Q: What does HSE06-D3(BJ)//r²SCAN+rVV10 give for the reaction O-Co(iPr-amd)* + H2O + H2O → O-Co(OH)* + HiPr-amd + H2O (co-reactant's ligand exchange; following O-H* + Co(iPr-amd)2 → O-Co(iPr-amd)* + HiPr-amd; the grafted Co is bonded to one O and one OH of the surface; iPr-amd = N,N'-diisopropylacetamidinato) on hydroxylated α-cristobalite SiO2(101) with 4.9 single silanols per nm² (1.63 nm² supercell) (remark: r2SCAN+rVV10 missed its lab check on barriers; the reference surface isn't in its lowest form; the reference surface relaxed to a lower form)?
A: The transition-state energy relative to the adsorbed state is 0.32 eV, the apparent activation energy (TS relative to the separated reactants) is -0.95 eV, the reverse barrier height with respect to the products in their adsorbed state is 0.35 eV and the ΔE‡_overall, largest rise from any state to a subsequent one, desorption step included is 2.35 eV.